First-principles data

compound, symmetry, case, functional, remark, result
HfOF₂ (amorphous), -, "reaction Hf* + 4 F* + 3 HBr(g) → Hf vacancy + HfFBr3(g) + 3 HF(g) at a top Hf atom (originally bonded to 6 F), 1.39 nm² cell", r²SCAN+rVV10, this method missed its lab check on which materials etch; one site of one small amorphous model, overall reaction energy per atom removed 3.51 eV
bare Ru(0001), -, "(2,4-dimethylpentadienyl)(ethylcyclopentadienyl)ruthenium adsorbed on a full inhibitor layer of butanal (bound by butanal → C4H7O* + ½ H2; 3.8 per nm²), 1.57 nm² cell, gas at 10 Pa", transition-state theory on r²SCAN+rVV10, not checked against measurements; with estimated vibrations, "log10(equilibrium coverage) of the molecularly adsorbed species at 250 °C, as a fraction of sites and with reactions neglected -8.8"
unsupported (011) nanosheet comprising 8 cationic layers of m-Hf₀.₅Zr₀.₅O₂ (P21/c), -, "Hf and Zr in alternate planes, with 5 H2O taken up on each face per 38 Å² cell", one-shot HSE06 on r²SCAN+rVV10 orbitals and geometries, the same calculation in r2SCAN+rVV10 missed its lab check, "surface formation energy (mean of both faces, relative to the crystal and free H2O at 0 K) -0.6 J m⁻²; E_ads per H₂O on the clean slab (negative if exothermic) -1.003 eV"
unimolecular gas-phase decomposition of SnCl(NH₂)₃ to SnCl(NH₂)₂ + NH₂, -, -, ωB97M-V//ωB97X-D3(BJ), not checked against measurements, "bond strength (BDE, 0 K) 3.10 eV"
monoclinic Ga₂O₃, -, "Sb_{Ga}, in its lowest form at each charge", DFT-r2SCAN, not checked against measurements, "relaxation volume in charge state +2 with the Fermi level at the valence band maximum 5.4 Å^3; relaxation volume at charge +2, Fermi level at the bottom of the conduction band 19.9 Å^3; ∂E^f/∂ε_biax, (001) plane, tensile ε > 0, q = +2, E_F = VBM -71 meV/%; formation energy change per unit tensile strain under [100] uniaxial stress, q = +2, E_F at the valence band maximum 7 meV/%"
gas-phase reaction Sn(GeH3)Cl3 → SnCl3 + GeH3, -, -, a collision-limit estimate on PBE0-D3(BJ), not checked against measurements, upper limit of log10 k∞ (k∞ in s⁻¹) at 200 °C -9.4; upper limit of log10 k∞ (k∞ in s⁻¹) at 300 °C -4.5; upper limit of log10 k∞ (k∞ in s⁻¹) at 400 °C -1.1
gas-phase ion-pair formation e⁻ + BMe2(OEt) → BMe2⁺ + OEt⁻ + e⁻, -, -, B2GP-PLYP-D3(BJ)//ωB97X-D3(BJ), not checked against measurements, "E_th (thermochemical, 0 K) 10.18 eV"
gas-phase dissociative ionization e⁻ + In(OiPr) → In⁺ + OiPr + 2 e⁻, -, -, r²SCAN-D4//ωB97X-D3(BJ), not checked against measurements, "E_th (thermochemical, 0 K) 9.28 eV"
reaction CHC* → C2* + H* on Si-terminated ZrSi2(021) (axes c < a < b), -, -, rev-vdW-DF2, this method missed its lab check, "forward barrier E_a,fwd, referenced to the adsorbed reactant 1.24 eV"
EtI adsorbed on β-Si3N4(0001) with 6.0 F and 6.0 NH per nm², -, "coverage 0.67 per nm², intact", r²SCAN+rVV10, -, shortest nonbonded distance from I of the adsorbed species to F of the substrate surface 3.23 Å; largest-magnitude change in I-C bond length on adsorption (signed) 0.009 Å; largest-magnitude change in C-H bond length on adsorption (signed) 0.001 Å; largest change in C–C bond distance upon adsorption 0.000 Å
BN, F-43m, "Ni on B's site, in the growth that favours it most, with chemical potentials relative to the elements of 0 eV for Ni and -1.6 eV for B", r²SCAN with HSE06 band edges, not converged with the cell's size; an unsure finite-size correction; not checked against measurements, defect formation energy at the valence band maximum (q = -3) 20.19 eV
"Hf₀.₅Zr₀.₅O₂:La (Pca2₁, 6.25% cation-site substitution, 1.56% of O sites vacant for charge balance)", -, "clamped to the polar phase's (001) plane at 0% biaxial strain, in its own lowest orientation, one quasi-random Hf15Zr15La2O63 cell", DFT-r2SCAN, not checked against measurements, energy referenced to the polar Pca21 film 0.0 meV per formula unit
amorphous SiN:H containing 20 at.% hydrogen (modeled as Si₄₄N₆₂H₂₆), -, one Ar atom, r²SCAN+rVV10, not checked against measurements; the glass is a bond-switching model, "E(host + gas) − E(host) − E(free gas) at the most stable site (median of 5 cells) 0.22 eV; incorporation energy with zero-point correction at the most stable site (from the free gas, negative if exothermic, median over 5 cells) 0.24 eV"
"Si(100)-(2×1), with one H on each dimer atom", -, "band of the rock of CH3 bonded to N (the highest in wavenumber of 3 such; 2 modes per cell) at the reacting site after the step Si-H* + HfCp(NMe2)3 → Si-Hf(C5H5)(NMe2)2* + HNMe2, 1.2 nm² cell", rev-vdW-DF2, the product may have lower forms, intensity-weighted harmonic frequency ΣI_iω_i/ΣI_i 1239 cm-1
Si3≡Si• dangling bond near the HfO₂/Si(001) interface, -, "0.7 Å into the Si from interface 2, the lower (001) face of Si against HfO2, total charge 0, reaction: Si• + NH3 → Si-NH2 + H", DFT-HSE06, "one path at one site in one model; the released atom ends up bonded, not free; more than one step, with one saddle converged; not checked against measurements", apparent activation energy relative to the separated neutral dangling bond and gas-phase NH₃ 0.58 eV
monoclinic AlCu, C2/m, "Mg_{Al}, the 2d Al site, cell with β = 125°", DFT-r2SCAN, -, "Ω_rel (supercell size: 240 sites) 4.0 Å^3; shortest defect–Cu distance 2.44 Å; Q_Bader(Mg), defect atom 1.57 e"